Calculated properties

initially clean anatase TiO2(101) after adsorption of 0.9 HF/nm², 1.16 nm² surface cell by r²SCAN+rVV10 (remark: from a provisional projection) → mean ICOHP of the intact back bonds to Ti before the modification (surface O bonded to 1 H of the added atoms) -5.92 eV, mean ICOHP of the intact back bonds to Ti after the modification (surface O bonded to 1 H of the added atoms) -3.54 eV